Computed values

Within r²SCAN on HSE06 geometries, Co on Al's site in wurtzite AlN [P63mc] (charge +1, spin 5/2, about C3v symmetry, nucleus: Al with 4 N at 1.89 Å, 4.99 Å from the atom with the most spin) (remark: the isotropic part lacks core polarization) is found to have an isotropic ²⁷Al hyperfine coupling a of 0.15 MHz and an axial ²⁷Al hyperfine coupling b (A∥ = a + 2b) of 0.16 MHz.